DFT results

* C$_6$H$_7$ClO$_3$ (No. 1): LDA (remark: doubtful: it includes the strain energy of another functional's geometry) ΔH$_f$ -0.37 eV atom⁻¹